{"formula": "Mo2NbSe2Te4", "sg": "#156", "xc": "optPBE-vdW", "density of states N(E) averaged over approximately E_F ± 0.2 eV [states/eV per atom]": 0.586}
{"formula": "Nb2Zr2Si3", "sg": "#12", "xc": "r²SCAN", "density of states N(E) averaged over approximately E_F ± 0.2 eV [states/eV per atom]": 0.401}
{"formula": "GaNb4C2P", "sg": "#187", "case": "at 4.5 GPa", "xc": "rSCAN", "density of states N(E) averaged over approximately E_F ± 0.2 eV [states/eV per atom]": 0.354}
{"formula": "Nb3Sn2", "sg": "P4/mbm", "xc": "r²SCAN", "density of states N(E) averaged over approximately E_F ± 0.2 eV [states/eV per atom]": 0.689}
{"formula": "Cu3In", "sg": "Fm-3m", "xc": "r²SCAN", "density of states N(E) averaged over approximately E_F ± 0.2 eV [states/eV per atom]": 0.258, "avg. Fermi velocity v_F [10⁵ m/s]": 12.85}
{"formula": "CuLuO3", "sg": "#167", "xc": "MS-B86bl", "density of states N(E) averaged over approximately E_F ± 0.2 eV [states/eV per atom]": 0.230}
{"formula": "Zr3SSe2Te3", "sg": "#156", "xc": "r2SCAN+rVV10", "density of states N(E) averaged over approximately E_F ± 0.2 eV [states/eV per atom]": 0.126}
{"formula": "ScHf2TaC4", "sg": "P2/m", "xc": "AM05", "density of states N(E) averaged over approximately E_F ± 0.2 eV [states/eV per atom]": 0.158}
{"formula": "zirconium monosulfide (ZrS)", "sg": "#129", "case": "-1.5% biaxial strain in the (110) plane", "xc": "LAK", "density of states N(E) averaged over approximately E_F ± 0.2 eV [states/eV per atom]": 0.651, "avg. Fermi velocity v_F [10⁵ m/s]": 4.366, "E(ε) − E(0) [meV/atom]": 6.920, "⟨σ_∥⟩ (tension positive) [GPa]": -4.094}
{"formula": "Pd8Hf", "sg": "#139", "xc": "r2SCAN+rVV10", "density of states N(E) averaged over approximately E_F ± 0.2 eV [states/eV per atom]": 0.861}
{"formula": "Y2MnNi4As3", "sg": "P-4m2", "xc": "LDA", "density of states N(E) averaged over approximately E_F ± 0.2 eV [states/eV per atom]": 0.648, "spin polarisation in the vicinity of the Fermi level [%]": 1.80, "largest local magnetic moment (spin contribution) [Bohr magnetons]": 2.939}
{"formula": "chrome carbide (Cr3C2)", "sg": "#63", "case": "+2% biaxial strain in the (001) plane", "xc": "PBEsol", "density of states N(E) averaged over approximately E_F ± 0.2 eV [states/eV per atom]": 0.717, "E(ε) − E(0) [meV/atom]": 11.88, "⟨σ_∥⟩ (tension positive) [GPa]": 11.00}
{"formula": "GaFeLu2C", "sg": "#123", "xc": "PBEsol", "density of states N(E) averaged over approximately E_F ± 0.2 eV [states/eV per atom]": 0.583}
{"formula": "UNaO4", "sg": "#166", "case": "+3.6% biaxial strain in the (0001) plane", "xc": "rVV10+SOC", "density of states N(E) averaged over approximately E_F ± 0.2 eV [states/eV per atom]": 0.333, "E(ε) − E(0) [meV/atom]": 27.94, "⟨σ_∥⟩ (tension positive) [GPa]": 8.606}
{"formula": "MoNbS4", "sg": "#160", "case": "at 4.5 GPa", "xc": "r²SCAN", "remark": "doubtful: the average over energy may be far from the value at the Fermi level itself, and can even change the other way", "density of states N(E) averaged over approximately E_F ± 0.2 eV [states/eV per atom]": 0.412}
{"formula": "Hf2CAs", "sg": "P63/mmc", "xc": "PBEsol+SOC", "density of states N(E) averaged over approximately E_F ± 0.2 eV [states/eV per atom]": 0.568}
{"formula": "LuCuNiGe2", "sg": "I-4m2", "xc": "HSE06", "density of states N(E) averaged over approximately E_F ± 0.2 eV [states/eV per atom]": 0.267}
{"formula": "In2AlGa3Li2", "sg": "#71", "case": "on the lattice of Zn2Ga3AlIn2", "xc": "r²SCAN", "density of states N(E) averaged over approximately E_F ± 0.2 eV [states/eV per atom]": 0.337}
{"formula": "Ni2PdPtSiGe3", "sg": "#6", "xc": "rSCAN", "density of states N(E) averaged over approximately E_F ± 0.2 eV [states/eV per atom]": 0.315}
{"formula": "rock-salt mercury telluride", "xc": "HSE06", "density of states N(E) averaged over approximately E_F ± 0.2 eV [states/eV per atom]": 0.479, "avg. Fermi velocity v_F [10⁵ m/s]": 8.924}
{"formula": "Cu3Mo", "sg": "#225", "xc": "PBEsol", "density of states N(E) averaged over approximately E_F ± 0.2 eV [states/eV per atom]": 0.775, "avg. Fermi velocity v_F [10⁵ m/s]": 2.544}
{"formula": "Pt2Nb3TaSi4", "sg": "#8", "xc": "GAM", "density of states N(E) averaged over approximately E_F ± 0.2 eV [states/eV per atom]": 0.332}
{"formula": "AuSnBi", "sg": "R-3m", "xc": "rev-vdW-DF2", "density of states N(E) averaged over approximately E_F ± 0.2 eV [states/eV per atom]": 0.428, "relative energy E_rel (reference: I4mm structure) [meV/atom]": 48.43}
{"formula": "W3SeS", "sg": "#63", "xc": "WC", "remark": "doubtful", "density of states N(E) averaged over approximately E_F ± 0.2 eV [states/eV per atom]": 0.692}